{"compound": "[Cr(NH3)3(OH)(H2O)2]2+ (solvent: water)", "system": "quartet state, octahedral geometry", "method": "B3LYP-D4/C-PCM with 12 explicit outer waters", "mean chromium–ammonia bond length [Å]": 2.081, "mean chromium–oxygen distance for coordinated OH⁻ [Å]": 1.922, "average Cr–O_w bond distance [Å]": 2.054, "number of H-bonds donated by the solute to the outer waters": 8, "n_HB accepted from outer-shell waters": 3}